Ge₂RuZr₂ [P4/mbm, tetragonal], uniaxial [110] strain of +1% by AM05 -> density of states within about 0.2 eV of the Fermi energy 0.357 states/eV per atom